Computed values

1. chalcopyrite MgSiAs2 in No. 122, temperature: 300, mass of: Mg, mass: 112.4: Boltzmann equation in r2SCAN+rVV10, with Mg's mass set to 112.4 wave-like tunneling fraction of the lattice thermal conductivity at room temperature from the Boltzmann transport equation in r2SCAN with the mass of one element altered 1.06 %, Γ_4ph/Γ_total of heat-carrying phonons at room temperature (r2SCAN, BTE, mass of one element changed) 8.9 %, mean free path Λ50 at which the normalized cumulative κ_lat reaches 0.5 (r²SCAN BTE, one element's mass modified, T = 300 K) 230.6 nm, BTE-calculated LTC along the a axis at room temperature using r2SCAN with one element assigned a different mass 10.40 W/(m·K), κL along b at room temperature (r2SCAN, phonon BTE, modified mass for one element) 10.40 W/(m·K), κL along c at room temperature (r2SCAN BTE, mass of one atomic species changed) 9.25 W/(m·K)
2. ZnSiAsP in No. 24, temperature: 300, mass of: Si, mass: 72.6: Boltzmann equation in r2SCAN, with Si's mass set to 72.6 wave-like tunneling fraction of the lattice thermal conductivity at room temperature from the Boltzmann transport equation in r2SCAN with the mass of one element altered 0.41 %, Γ_4ph/Γ_total of heat-carrying phonons at room temperature (r2SCAN, BTE, mass of one element changed) 7.0 %, mean free path Λ50 at which the normalized cumulative κ_lat reaches 0.5 (r²SCAN BTE, one element's mass modified, T = 300 K) 277.8 nm, BTE-calculated LTC along the a axis at room temperature using r2SCAN with one element assigned a different mass 22.61 W/(m·K), κL along b at room temperature (r2SCAN, phonon BTE, modified mass for one element) 23.04 W/(m·K), κL along c at room temperature (r2SCAN BTE, mass of one atomic species changed) 22.79 W/(m·K)
3. KLiTe in No. 129, temperature: 300, mass of: Li, mass: 24.3: Boltzmann equation in r2SCAN, with Li's mass set to 24.3 wave-like tunneling fraction of the lattice thermal conductivity at room temperature from the Boltzmann transport equation in r2SCAN with the mass of one element altered 4.59 %, Γ_4ph/Γ_total of heat-carrying phonons at room temperature (r2SCAN, BTE, mass of one element changed) 9.8 %, mean free path Λ50 at which the normalized cumulative κ_lat reaches 0.5 (r²SCAN BTE, one element's mass modified, T = 300 K) 15.4 nm, BTE-calculated LTC along the a axis at room temperature using r2SCAN with one element assigned a different mass 1.95 W/(m·K), κL along b at room temperature (r2SCAN, phonon BTE, modified mass for one element) 1.95 W/(m·K), κL along c at room temperature (r2SCAN BTE, mass of one atomic species changed) 1.13 W/(m·K)
4. NaAgGa2O4 in No. 82, temperature: 300, mass of: Ag, mass: 23.0: Boltzmann equation in r2SCAN, with Ag's mass set to 23 wave-like tunneling fraction of the lattice thermal conductivity at room temperature from the Boltzmann transport equation in r2SCAN with the mass of one element altered 6.38 %, Γ_4ph/Γ_total of heat-carrying phonons at room temperature (r2SCAN, BTE, mass of one element changed) 13.7 %, mean free path Λ50 at which the normalized cumulative κ_lat reaches 0.5 (r²SCAN BTE, one element's mass modified, T = 300 K) 27.9 nm, BTE-calculated LTC along the a axis at room temperature using r2SCAN with one element assigned a different mass 5.95 W/(m·K), κL along b at room temperature (r2SCAN, phonon BTE, modified mass for one element) 5.95 W/(m·K), κL along c at room temperature (r2SCAN BTE, mass of one atomic species changed) 5.51 W/(m·K)
5. TiW2O8 in No. 15, temperature: 300, mass of: Ti, mass: 91.2: Boltzmann equation in r2SCAN, with Ti's mass set to 91.2 wave-like tunneling fraction of the lattice thermal conductivity at room temperature from the Boltzmann transport equation in r2SCAN with the mass of one element altered 26.22 %, Γ_4ph/Γ_total of heat-carrying phonons at room temperature (r2SCAN, BTE, mass of one element changed) 4.9 %, mean free path Λ50 at which the normalized cumulative κ_lat reaches 0.5 (r²SCAN BTE, one element's mass modified, T = 300 K) 3.6 nm, BTE-calculated LTC along the a axis at room temperature using r2SCAN with one element assigned a different mass 2.54 W/(m·K), κL along b at room temperature (r2SCAN, phonon BTE, modified mass for one element) 2.53 W/(m·K), κL along c at room temperature (r2SCAN BTE, mass of one atomic species changed) 2.25 W/(m·K)
6. CdInPS in No. 160, temperature: 300, mass of: S, mass: 12.0: Boltzmann equation in r2SCAN, with S's mass set to 12 wave-like tunneling fraction of the lattice thermal conductivity at room temperature from the Boltzmann transport equation in r2SCAN with the mass of one element altered 0.00 %, Γ_4ph/Γ_total of heat-carrying phonons at room temperature (r2SCAN, BTE, mass of one element changed) 21.0 %, mean free path Λ50 at which the normalized cumulative κ_lat reaches 0.5 (r²SCAN BTE, one element's mass modified, T = 300 K) 274.0 nm, BTE-calculated LTC along the a axis at room temperature using r2SCAN with one element assigned a different mass 20.00 W/(m·K), κL along b at room temperature (r2SCAN, phonon BTE, modified mass for one element) 20.00 W/(m·K), κL along c at room temperature (r2SCAN BTE, mass of one atomic species changed) 19.52 W/(m·K)
7. chalcopyrite CdSiAs2, temperature: 300, mass of: Cd, mass: 24.3: Boltzmann equation in r2SCAN+rVV10, with Cd's mass set to 24.3 wave-like tunneling fraction of the lattice thermal conductivity at room temperature from the Boltzmann transport equation in r2SCAN with the mass of one element altered 0.75 %, Γ_4ph/Γ_total of heat-carrying phonons at room temperature (r2SCAN, BTE, mass of one element changed) 15.7 %, mean free path Λ50 at which the normalized cumulative κ_lat reaches 0.5 (r²SCAN BTE, one element's mass modified, T = 300 K) 188.8 nm, BTE-calculated LTC along the a axis at room temperature using r2SCAN with one element assigned a different mass 16.29 W/(m·K), κL along b at room temperature (r2SCAN, phonon BTE, modified mass for one element) 16.29 W/(m·K), κL along c at room temperature (r2SCAN BTE, mass of one atomic species changed) 13.77 W/(m·K)
8. Mg3V2O8 in No. 64, temperature: 300, mass of: Mg, mass: 139.0: Boltzmann equation in r2SCAN, with Mg's mass set to 139 wave-like tunneling fraction of the lattice thermal conductivity at room temperature from the Boltzmann transport equation in r2SCAN with the mass of one element altered 5.00 %, Γ_4ph/Γ_total of heat-carrying phonons at room temperature (r2SCAN, BTE, mass of one element changed) 5.0 %, mean free path Λ50 at which the normalized cumulative κ_lat reaches 0.5 (r²SCAN BTE, one element's mass modified, T = 300 K) 88.2 nm, BTE-calculated LTC along the a axis at room temperature using r2SCAN with one element assigned a different mass 5.97 W/(m·K), κL along b at room temperature (r2SCAN, phonon BTE, modified mass for one element) 5.39 W/(m·K), κL along c at room temperature (r2SCAN BTE, mass of one atomic species changed) 6.38 W/(m·K)
9. BaCu2SnSe4 in Ama2, temperature: 300, mass of: Cu, mass: 300.0: Boltzmann equation in r2SCAN, with Cu's mass set to 300 wave-like tunneling fraction of the lattice thermal conductivity at room temperature from the Boltzmann transport equation in r2SCAN with the mass of one element altered 14.46 %, Γ_4ph/Γ_total of heat-carrying phonons at room temperature (r2SCAN, BTE, mass of one element changed) 10.6 %, mean free path Λ50 at which the normalized cumulative κ_lat reaches 0.5 (r²SCAN BTE, one element's mass modified, T = 300 K) 35.6 nm, BTE-calculated LTC along the a axis at room temperature using r2SCAN with one element assigned a different mass 0.65 W/(m·K), κL along b at room temperature (r2SCAN, phonon BTE, modified mass for one element) 0.53 W/(m·K), κL along c at room temperature (r2SCAN BTE, mass of one atomic species changed) 0.72 W/(m·K)
10. chalcopyrite ZnSiP2 in No. 122, temperature: 300, mass of: Zn, mass: 112.4: Boltzmann equation in r2SCAN+rVV10, with Zn's mass set to 112.4 wave-like tunneling fraction of the lattice thermal conductivity at room temperature from the Boltzmann transport equation in r2SCAN with the mass of one element altered 0.47 %, Γ_4ph/Γ_total of heat-carrying phonons at room temperature (r2SCAN, BTE, mass of one element changed) 7.4 %, mean free path Λ50 at which the normalized cumulative κ_lat reaches 0.5 (r²SCAN BTE, one element's mass modified, T = 300 K) 770.6 nm, BTE-calculated LTC along the a axis at room temperature using r2SCAN with one element assigned a different mass 24.83 W/(m·K), κL along b at room temperature (r2SCAN, phonon BTE, modified mass for one element) 24.83 W/(m·K), κL along c at room temperature (r2SCAN BTE, mass of one atomic species changed) 24.49 W/(m·K)
11. Dy2Pt2O7 in Fd-3m, temperature: 300, mass of: Pt, mass: 118.7: Boltzmann equation in r2SCAN, with Pt's mass set to 118.7 wave-like tunneling fraction of the lattice thermal conductivity at room temperature from the Boltzmann transport equation in r2SCAN with the mass of one element altered 2.98 %, Γ_4ph/Γ_total of heat-carrying phonons at room temperature (r2SCAN, BTE, mass of one element changed) 4.3 %, mean free path Λ50 at which the normalized cumulative κ_lat reaches 0.5 (r²SCAN BTE, one element's mass modified, T = 300 K) 216.3 nm, BTE-calculated LTC along the a axis at room temperature using r2SCAN with one element assigned a different mass 14.19 W/(m·K), κL along b at room temperature (r2SCAN, phonon BTE, modified mass for one element) 14.19 W/(m·K), κL along c at room temperature (r2SCAN BTE, mass of one atomic species changed) 14.19 W/(m·K)
12. Cu2InAlS4 in I-4, temperature: 300, mass of: In, mass: 27.0: Boltzmann equation in r2SCAN, with In's mass set to 27 wave-like tunneling fraction of the lattice thermal conductivity at room temperature from the Boltzmann transport equation in r2SCAN with the mass of one element altered 2.61 %, Γ_4ph/Γ_total of heat-carrying phonons at room temperature (r2SCAN, BTE, mass of one element changed) 13.8 %, mean free path Λ50 at which the normalized cumulative κ_lat reaches 0.5 (r²SCAN BTE, one element's mass modified, T = 300 K) 167.9 nm, BTE-calculated LTC along the a axis at room temperature using r2SCAN with one element assigned a different mass 5.00 W/(m·K), κL along b at room temperature (r2SCAN, phonon BTE, modified mass for one element) 5.00 W/(m·K), κL along c at room temperature (r2SCAN BTE, mass of one atomic species changed) 4.68 W/(m·K)
13. LiMg2InTe4 in No. 121, temperature: 300, mass of: Mg, mass: 112.4: Boltzmann equation in r2SCAN+rVV10, with Mg's mass set to 112.4 wave-like tunneling fraction of the lattice thermal conductivity at room temperature from the Boltzmann transport equation in r2SCAN with the mass of one element altered 1.29 %, Γ_4ph/Γ_total of heat-carrying phonons at room temperature (r2SCAN, BTE, mass of one element changed) 20.6 %, mean free path Λ50 at which the normalized cumulative κ_lat reaches 0.5 (r²SCAN BTE, one element's mass modified, T = 300 K) 152.8 nm, BTE-calculated LTC along the a axis at room temperature using r2SCAN with one element assigned a different mass 4.48 W/(m·K), κL along b at room temperature (r2SCAN, phonon BTE, modified mass for one element) 4.48 W/(m·K), κL along c at room temperature (r2SCAN BTE, mass of one atomic species changed) 5.10 W/(m·K)
14. Na2Ti6O13 in No. 12, temperature: 300, mass of: Na, mass: 1.0: Boltzmann equation in r2SCAN, with Na's mass set to 1 wave-like tunneling fraction of the lattice thermal conductivity at room temperature from the Boltzmann transport equation in r2SCAN with the mass of one element altered 28.72 %, Γ_4ph/Γ_total of heat-carrying phonons at room temperature (r2SCAN, BTE, mass of one element changed) 17.3 %, mean free path Λ50 at which the normalized cumulative κ_lat reaches 0.5 (r²SCAN BTE, one element's mass modified, T = 300 K) 11.0 nm, BTE-calculated LTC along the a axis at room temperature using r2SCAN with one element assigned a different mass 2.05 W/(m·K), κL along b at room temperature (r2SCAN, phonon BTE, modified mass for one element) 3.67 W/(m·K), κL along c at room temperature (r2SCAN BTE, mass of one atomic species changed) 3.97 W/(m·K)
15. LiCuIn2Te4 in No. 82, temperature: 300, mass of: Li, mass: 63.5: Boltzmann equation in r2SCAN+rVV10, with Li's mass set to 63.5 wave-like tunneling fraction of the lattice thermal conductivity at room temperature from the Boltzmann transport equation in r2SCAN with the mass of one element altered 1.65 %, Γ_4ph/Γ_total of heat-carrying phonons at room temperature (r2SCAN, BTE, mass of one element changed) 18.4 %, mean free path Λ50 at which the normalized cumulative κ_lat reaches 0.5 (r²SCAN BTE, one element's mass modified, T = 300 K) 103.4 nm, BTE-calculated LTC along the a axis at room temperature using r2SCAN with one element assigned a different mass 4.16 W/(m·K), κL along b at room temperature (r2SCAN, phonon BTE, modified mass for one element) 4.16 W/(m·K), κL along c at room temperature (r2SCAN BTE, mass of one atomic species changed) 4.27 W/(m·K)
16. CaAl4O7 in No. 15, temperature: 300, mass of: Ca, mass: 87.6: Boltzmann equation in r2SCAN, with Ca's mass set to 87.6 wave-like tunneling fraction of the lattice thermal conductivity at room temperature from the Boltzmann transport equation in r2SCAN with the mass of one element altered 7.26 %, Γ_4ph/Γ_total of heat-carrying phonons at room temperature (r2SCAN, BTE, mass of one element changed) 6.5 %, mean free path Λ50 at which the normalized cumulative κ_lat reaches 0.5 (r²SCAN BTE, one element's mass modified, T = 300 K) 42.6 nm, BTE-calculated LTC along the a axis at room temperature using r2SCAN with one element assigned a different mass 7.34 W/(m·K), κL along b at room temperature (r2SCAN, phonon BTE, modified mass for one element) 6.97 W/(m·K), κL along c at room temperature (r2SCAN BTE, mass of one atomic species changed) 9.98 W/(m·K)
17. Mg2ZnBN3 in P63/mmc, temperature: 300, mass of: Zn, mass: 24.3: Boltzmann equation in r2SCAN, with Zn's mass set to 24.3 wave-like tunneling fraction of the lattice thermal conductivity at room temperature from the Boltzmann transport equation in r2SCAN with the mass of one element altered 0.67 %, Γ_4ph/Γ_total of heat-carrying phonons at room temperature (r2SCAN, BTE, mass of one element changed) 9.2 %, mean free path Λ50 at which the normalized cumulative κ_lat reaches 0.5 (r²SCAN BTE, one element's mass modified, T = 300 K) 60.1 nm, BTE-calculated LTC along the a axis at room temperature using r2SCAN with one element assigned a different mass 49.34 W/(m·K), κL along b at room temperature (r2SCAN, phonon BTE, modified mass for one element) 49.34 W/(m·K), κL along c at room temperature (r2SCAN BTE, mass of one atomic species changed) 21.87 W/(m·K)
18. Al2SiS in No. 122, temperature: 300, mass of: S, mass: 8.0: Boltzmann equation in r2SCAN, with S's mass set to 8 wave-like tunneling fraction of the lattice thermal conductivity at room temperature from the Boltzmann transport equation in r2SCAN with the mass of one element altered 0.75 %, Γ_4ph/Γ_total of heat-carrying phonons at room temperature (r2SCAN, BTE, mass of one element changed) 8.2 %, mean free path Λ50 at which the normalized cumulative κ_lat reaches 0.5 (r²SCAN BTE, one element's mass modified, T = 300 K) 225.9 nm, BTE-calculated LTC along the a axis at room temperature using r2SCAN with one element assigned a different mass 28.42 W/(m·K), κL along b at room temperature (r2SCAN, phonon BTE, modified mass for one element) 28.42 W/(m·K), κL along c at room temperature (r2SCAN BTE, mass of one atomic species changed) 28.98 W/(m·K)
19. Mg2HgZnSe4 in I-42m, temperature: 300, mass of: Zn, mass: 112.4: Boltzmann equation in r2SCAN+rVV10, with Zn's mass set to 112.4 wave-like tunneling fraction of the lattice thermal conductivity at room temperature from the Boltzmann transport equation in r2SCAN with the mass of one element altered 4.30 %, Γ_4ph/Γ_total of heat-carrying phonons at room temperature (r2SCAN, BTE, mass of one element changed) 23.7 %, mean free path Λ50 at which the normalized cumulative κ_lat reaches 0.5 (r²SCAN BTE, one element's mass modified, T = 300 K) 41.2 nm, BTE-calculated LTC along the a axis at room temperature using r2SCAN with one element assigned a different mass 2.58 W/(m·K), κL along b at room temperature (r2SCAN, phonon BTE, modified mass for one element) 2.58 W/(m·K), κL along c at room temperature (r2SCAN BTE, mass of one atomic species changed) 1.75 W/(m·K)
20. CaWO4 in I41/a, temperature: 300, mass of: Ca, mass: 87.6: Boltzmann equation in r2SCAN, with Ca's mass set to 87.6 wave-like tunneling fraction of the lattice thermal conductivity at room temperature from the Boltzmann transport equation in r2SCAN with the mass of one element altered 11.42 %, Γ_4ph/Γ_total of heat-carrying phonons at room temperature (r2SCAN, BTE, mass of one element changed) 4.7 %, mean free path Λ50 at which the normalized cumulative κ_lat reaches 0.5 (r²SCAN BTE, one element's mass modified, T = 300 K) 8.5 nm, BTE-calculated LTC along the a axis at room temperature using r2SCAN with one element assigned a different mass 2.86 W/(m·K), κL along b at room temperature (r2SCAN, phonon BTE, modified mass for one element) 2.86 W/(m·K), κL along c at room temperature (r2SCAN BTE, mass of one atomic species changed) 2.72 W/(m·K)
21. chalcopyrite CuAlTe2, temperature: 300, mass of: Al, mass: 63.5: Boltzmann equation in r2SCAN, with Al's mass set to 63.5 wave-like tunneling fraction of the lattice thermal conductivity at room temperature from the Boltzmann transport equation in r2SCAN with the mass of one element altered 1.00 %, Γ_4ph/Γ_total of heat-carrying phonons at room temperature (r2SCAN, BTE, mass of one element changed) 17.0 %, mean free path Λ50 at which the normalized cumulative κ_lat reaches 0.5 (r²SCAN BTE, one element's mass modified, T = 300 K) 170.1 nm, BTE-calculated LTC along the a axis at room temperature using r2SCAN with one element assigned a different mass 10.80 W/(m·K), κL along b at room temperature (r2SCAN, phonon BTE, modified mass for one element) 10.80 W/(m·K), κL along c at room temperature (r2SCAN BTE, mass of one atomic species changed) 10.83 W/(m·K)
22. Cu2CdSnTe3S in No. 8, temperature: 300, mass of: Te, mass: 32.1: Boltzmann equation in r2SCAN+rVV10, with Te's mass set to 32.1 wave-like tunneling fraction of the lattice thermal conductivity at room temperature from the Boltzmann transport equation in r2SCAN with the mass of one element altered 2.00 %, Γ_4ph/Γ_total of heat-carrying phonons at room temperature (r2SCAN, BTE, mass of one element changed) 21.0 %, mean free path Λ50 at which the normalized cumulative κ_lat reaches 0.5 (r²SCAN BTE, one element's mass modified, T = 300 K) 127.9 nm, BTE-calculated LTC along the a axis at room temperature using r2SCAN with one element assigned a different mass 5.95 W/(m·K), κL along b at room temperature (r2SCAN, phonon BTE, modified mass for one element) 5.57 W/(m·K), κL along c at room temperature (r2SCAN BTE, mass of one atomic species changed) 5.23 W/(m·K)
23. ordered GaSb0.75P0.25 in No. 215, temperature: 300, mass of: P, mass: 121.8: Boltzmann equation in r2SCAN+rVV10, with P's mass set to 121.8 wave-like tunneling fraction of the lattice thermal conductivity at room temperature from the Boltzmann transport equation in r2SCAN with the mass of one element altered 0.67 %, Γ_4ph/Γ_total of heat-carrying phonons at room temperature (r2SCAN, BTE, mass of one element changed) 15.4 %, mean free path Λ50 at which the normalized cumulative κ_lat reaches 0.5 (r²SCAN BTE, one element's mass modified, T = 300 K) 355.1 nm, BTE-calculated LTC along the a axis at room temperature using r2SCAN with one element assigned a different mass 27.59 W/(m·K), κL along b at room temperature (r2SCAN, phonon BTE, modified mass for one element) 27.59 W/(m·K), κL along c at room temperature (r2SCAN BTE, mass of one atomic species changed) 27.59 W/(m·K)
24. Mg2AlAsN4 in No. 31, temperature: 300, mass of: As, mass: 31.0: Boltzmann equation in r2SCAN, with As's mass set to 31 wave-like tunneling fraction of the lattice thermal conductivity at room temperature from the Boltzmann transport equation in r2SCAN with the mass of one element altered 0.42 %, Γ_4ph/Γ_total of heat-carrying phonons at room temperature (r2SCAN, BTE, mass of one element changed) 2.2 %, mean free path Λ50 at which the normalized cumulative κ_lat reaches 0.5 (r²SCAN BTE, one element's mass modified, T = 300 K) 179.0 nm, BTE-calculated LTC along the a axis at room temperature using r2SCAN with one element assigned a different mass 88.49 W/(m·K), κL along b at room temperature (r2SCAN, phonon BTE, modified mass for one element) 59.11 W/(m·K), κL along c at room temperature (r2SCAN BTE, mass of one atomic species changed) 82.82 W/(m·K)
25. zinc-blende ZnPo, temperature: 300, mass of: Zn, mass: 9.0: Boltzmann equation in r2SCAN, with Zn's mass set to 9 wave-like tunneling fraction of the lattice thermal conductivity at room temperature from the Boltzmann transport equation in r2SCAN with the mass of one element altered 1.04 %, Γ_4ph/Γ_total of heat-carrying phonons at room temperature (r2SCAN, BTE, mass of one element changed) 25.8 %, mean free path Λ50 at which the normalized cumulative κ_lat reaches 0.5 (r²SCAN BTE, one element's mass modified, T = 300 K) 413.3 nm, BTE-calculated LTC along the a axis at room temperature using r2SCAN with one element assigned a different mass 15.53 W/(m·K), κL along b at room temperature (r2SCAN, phonon BTE, modified mass for one element) 15.53 W/(m·K), κL along c at room temperature (r2SCAN BTE, mass of one atomic species changed) 15.53 W/(m·K)
26. TlLaS2 in R-3m, temperature: 300, mass of: S, mass: 79.0: Boltzmann equation in r2SCAN, with S's mass set to 79 wave-like tunneling fraction of the lattice thermal conductivity at room temperature from the Boltzmann transport equation in r2SCAN with the mass of one element altered 7.27 %, Γ_4ph/Γ_total of heat-carrying phonons at room temperature (r2SCAN, BTE, mass of one element changed) 25.3 %, mean free path Λ50 at which the normalized cumulative κ_lat reaches 0.5 (r²SCAN BTE, one element's mass modified, T = 300 K) 4.1 nm, BTE-calculated LTC along the a axis at room temperature using r2SCAN with one element assigned a different mass 1.38 W/(m·K), κL along b at room temperature (r2SCAN, phonon BTE, modified mass for one element) 1.38 W/(m·K), κL along c at room temperature (r2SCAN BTE, mass of one atomic species changed) 0.71 W/(m·K)
27. HgBeSe2 in No. 122, temperature: 300, mass of: Hg, mass: 112.4: Boltzmann equation in r2SCAN, with Hg's mass set to 112.4 wave-like tunneling fraction of the lattice thermal conductivity at room temperature from the Boltzmann transport equation in r2SCAN with the mass of one element altered 7.00 %, Γ_4ph/Γ_total of heat-carrying phonons at room temperature (r2SCAN, BTE, mass of one element changed) 25.0 %, mean free path Λ50 at which the normalized cumulative κ_lat reaches 0.5 (r²SCAN BTE, one element's mass modified, T = 300 K) 73.4 nm, BTE-calculated LTC along the a axis at room temperature using r2SCAN with one element assigned a different mass 2.16 W/(m·K), κL along b at room temperature (r2SCAN, phonon BTE, modified mass for one element) 2.16 W/(m·K), κL along c at room temperature (r2SCAN BTE, mass of one atomic species changed) 1.96 W/(m·K)
28. PbNd3O6 in No. 148, temperature: 300, mass of: Pb, mass: 88.9: Boltzmann equation in r2SCAN, with Pb's mass set to 88.9 wave-like tunneling fraction of the lattice thermal conductivity at room temperature from the Boltzmann transport equation in r2SCAN with the mass of one element altered 8.44 %, Γ_4ph/Γ_total of heat-carrying phonons at room temperature (r2SCAN, BTE, mass of one element changed) 5.3 %, mean free path Λ50 at which the normalized cumulative κ_lat reaches 0.5 (r²SCAN BTE, one element's mass modified, T = 300 K) 76.6 nm, BTE-calculated LTC along the a axis at room temperature using r2SCAN with one element assigned a different mass 4.72 W/(m·K), κL along b at room temperature (r2SCAN, phonon BTE, modified mass for one element) 4.72 W/(m·K), κL along c at room temperature (r2SCAN BTE, mass of one atomic species changed) 4.95 W/(m·K)
29. MgTe in No. 216, temperature: 300, mass of: Mg, mass: 112.4: Boltzmann equation in r2SCAN, with Mg's mass set to 112.4 wave-like tunneling fraction of the lattice thermal conductivity at room temperature from the Boltzmann transport equation in r2SCAN with the mass of one element altered 1.00 %, Γ_4ph/Γ_total of heat-carrying phonons at room temperature (r2SCAN, BTE, mass of one element changed) 17.0 %, mean free path Λ50 at which the normalized cumulative κ_lat reaches 0.5 (r²SCAN BTE, one element's mass modified, T = 300 K) 104.5 nm, BTE-calculated LTC along the a axis at room temperature using r2SCAN with one element assigned a different mass 9.21 W/(m·K), κL along b at room temperature (r2SCAN, phonon BTE, modified mass for one element) 9.21 W/(m·K), κL along c at room temperature (r2SCAN BTE, mass of one atomic species changed) 9.21 W/(m·K)
30. SrSiTeO6 in P312, temperature: 300, mass of: Sr, mass: 10.0: Boltzmann equation in r2SCAN, with Sr's mass set to 10 wave-like tunneling fraction of the lattice thermal conductivity at room temperature from the Boltzmann transport equation in r2SCAN with the mass of one element altered 1.38 %, Γ_4ph/Γ_total of heat-carrying phonons at room temperature (r2SCAN, BTE, mass of one element changed) 2.2 %, mean free path Λ50 at which the normalized cumulative κ_lat reaches 0.5 (r²SCAN BTE, one element's mass modified, T = 300 K) 58.7 nm, BTE-calculated LTC along the a axis at room temperature using r2SCAN with one element assigned a different mass 21.98 W/(m·K), κL along b at room temperature (r2SCAN, phonon BTE, modified mass for one element) 21.98 W/(m·K), κL along c at room temperature (r2SCAN BTE, mass of one atomic species changed) 7.19 W/(m·K)
31. ordered In1.5Al0.5O3 in No. 146, temperature: 300, mass of: In, mass: 27.0: Boltzmann equation in r2SCAN, with In's mass set to 27 wave-like tunneling fraction of the lattice thermal conductivity at room temperature from the Boltzmann transport equation in r2SCAN with the mass of one element altered 3.88 %, Γ_4ph/Γ_total of heat-carrying phonons at room temperature (r2SCAN, BTE, mass of one element changed) 3.1 %, mean free path Λ50 at which the normalized cumulative κ_lat reaches 0.5 (r²SCAN BTE, one element's mass modified, T = 300 K) 43.9 nm, BTE-calculated LTC along the a axis at room temperature using r2SCAN with one element assigned a different mass 15.03 W/(m·K), κL along b at room temperature (r2SCAN, phonon BTE, modified mass for one element) 15.03 W/(m·K), κL along c at room temperature (r2SCAN BTE, mass of one atomic species changed) 13.50 W/(m·K)
32. chalcopyrite ZnSnP2 in No. 122, temperature: 300, mass of: P, mass: 74.9: Boltzmann equation in r2SCAN+rVV10, with P's mass set to 74.9 wave-like tunneling fraction of the lattice thermal conductivity at room temperature from the Boltzmann transport equation in r2SCAN with the mass of one element altered 1.02 %, Γ_4ph/Γ_total of heat-carrying phonons at room temperature (r2SCAN, BTE, mass of one element changed) 8.7 %, mean free path Λ50 at which the normalized cumulative κ_lat reaches 0.5 (r²SCAN BTE, one element's mass modified, T = 300 K) 260.8 nm, BTE-calculated LTC along the a axis at room temperature using r2SCAN with one element assigned a different mass 22.71 W/(m·K), κL along b at room temperature (r2SCAN, phonon BTE, modified mass for one element) 22.71 W/(m·K), κL along c at room temperature (r2SCAN BTE, mass of one atomic species changed) 23.69 W/(m·K)